Computed values

PBEsol predicts that gold(III) oxide (010) (No. 43) (6.4 Å slab) has an E_vac − E_CBM of 6.48 eV.
MACE-MPA-0 (machine-learned potential) predicts that H2Zn4AsPO10 (P1) has a K0 of 55 GPa.